Simulation summary

[r²SCAN+rVV10//rev-vdW-DF2] Al(CH3)3 adsorbed on CH3-precovered Mo(110) with 7.1 CH3 per nm², 1.12 nm² cell (remark: the same calculation in rev-vdW-DF2 missed its lab check on clean surfaces; an adsorbed state may be short-lived; it binds differently on the clean surface): coverage-induced change in adsorption energy from the clean surface (positive if weaker) = 1.51 eV